InTlSe(100) (C2/m), slab thickness = 5.4 Å by hybrid DFT (HSE06) => computed lowest direct band-gap energy E_dir 1.706 eV
ZnPdTi2 (F-43m), gallium atom occupying a zinc lattice site, 1-in-8 replacement by DFT-PBEsol => ΔE_sub -0.56 eV
Cr4MoHf (F-43m), neutral chromium vacancy, 24-atom supercell by DFT (r2SCAN) => mean outward displacement of first-shell atoms from the defect site -0.040 Å, largest displacement of a host atom 0.053 Å
AuPdCa2 (P2_1/m) by DFT (r2SCAN) => density of states within about 0.2 eV of the Fermi energy 0.347 states/eV per atom
HfGeO4 (I4_1/a) by DSH => computed maximum gap around the Fermi energy 7.437 eV, computed energy gap between occupied and unoccupied states 7.437 eV
Ni3IrY2As4 (P-4m2), neutral iridium on the nickel site (4-fold site), 30-atom supercell by DFT-PBEsol => density of states within about 0.4 eV of the Fermi energy 0.424 states/eV per atom
MgCd2SeTe2 (P3m1), neutral H interstitial, 36-atom cell by DFT (r2SCAN) => largest displacement of a host atom 0.613 Å
Tl2MgSiTe4 (I-42m) by PET-OMAD-S (machine-learned potential) => ΔE_f -0.36 eV atom⁻¹
RbCaVCl6 (P312), neutral Ca interstitial, 27-atom cell by TM => net spin magnetisation per cell 8 μB, highest spin moment of any atom 2.354 μB
AgBrCl (Cm), sheet, 2 layers by r2SCAN+D3(BJ) => cleavage energy E_cl 0.27 J/m²
PaCs2F7 (C2/c) by DFT-PBEsol => computed energy gap 4.22 eV
ordered In0.75Ga0.25Sb (I-42m), neutral gallium vacancy, 40-atom supercell, referenced to the pure elements by DFT-PBEsol (remark: doubtful) => defect formation energy 1.91 eV
In3B3P5As (P3m1) by r2SCAN+SOC => density of states within about 0.4 eV of the Fermi energy 0.089 states/eV per atom
PdZrWSe6 (Cm) by HSE06+D3(BJ) => density of states within about 0.2 eV of the Fermi energy 0.147 states/eV per atom
PtIr2(0001) (P-3m1), slab thickness = 6.7 Å by HISS => E_vac − E_F 5.51 eV
Mg3ZnSn2O8 (Imm2), neutral O vacancy (next to 1 Mg, 2 Sn and 1 Zn), 28-atom cell by DFT (r2SCAN) => mean outward displacement of first-shell atoms from the defect site 0.027 Å, largest displacement of a host atom 0.190 Å